Computed values

β-Si3N4(0001) with 6.0 Si-H and 6.0 NH per nm², etch step (*N)2(*NH)SiH + HF(g) + H2O(g) → (*N)(*NH)SiHF + *NH + H2O(g) (HF breaking the Si-N back bond (to *N), with H2O as the proton's relay), 1.50 nm² cell by r²SCAN+rVV10 (remark: this method missed its lab check on barriers) => ΔE‡ relative to the adsorbed reactants 0.95 eV, barrier height relative to the separated reactants -0.10 eV, energy barrier for the back reaction from the adsorbed product complex 0.30 eV
SiO2 (amorphous, OH coverage 4.1 nm⁻²), reaction O-H* + O-Ti(C5H5)(NMe2)2* → (O)2Ti(C5H5)(NMe2)* + HNMe2 (later ligand exchange; following O-H* + TiCp(NMe2)3 → O-Ti(C5H5)(NMe2)2* + HNMe2; the grafted Ti is bonded to one O of the surface), 1.45 nm² supercell by HSE06-D3(BJ)//r²SCAN+rVV10 (remark: r2SCAN+rVV10 missed its lab check on barriers; one patch of a glass that a learned potential made) => activation energy E_a 0.33 eV, back-reaction barrier from the surface-bound products 0.65 eV, overall activation energy (maximum energy increase from any state to any later state, including desorption) 0.34 eV
Ge(100)-(2×1), with one Cl on each dimer atom, etch step (*Ge)GeCl3 + Br(g) → *Ge• + GeBrCl3(g) (Br• breaking the last Ge-Ge back bond; once the site has reacted with 2 Cl2), 1.28 nm² cell by HSE06-D3(BJ)//r²SCAN+rVV10 with a ωB97M-V cluster correction (remark: r2SCAN+rVV10 missed its lab check on barriers; includes the strain of a crowded layer; semilocal DFT tends to lower or remove radicals' barriers) => intrinsic barrier from the adsorbed state 0.62 eV
otherwise H-covered Si(001)-2×1, with its top layer of Ge, reaction B(C2H5)2* → BH(C2H5)* + C2H4(g) (β-hydride elimination; the group's β H atom goes to the B atom that bore the alkyl) at the two atoms of one dimer (Ge-B(C2H5)2 and Ge-H), 2.36 nm² supercell by HSE06-D3(BJ)//r²SCAN+rVV10 with a ωB97M-V cluster correction (remark: not checked against measurements; no saddle was found) => activation energy E_a 1.66 eV
Si(100)-(2×1), with one F on each dimer atom, etch step (*Si)2(*SiF)SiF + CF3(g) → (*Si)(*SiF)SiF(CF3) + *Si• (CF3• breaking the Si-Si back bond), 1.18 nm² cell by rev-vdW-DF2//r²SCAN+rVV10 (remark: r2SCAN+rVV10 missed its lab check on barriers; a lower path may exist; for an etchant aimed at that atom, though a free one may go elsewhere; semilocal DFT tends to lower or remove radicals' barriers) => ΔE‡ relative to the adsorbed reactants 0.38 eV, barrier height relative to the separated reactants 0.18 eV, E_a (reverse) 0.88 eV, overall barrier height (largest energy of any state relative to any preceding state) 0.38 eV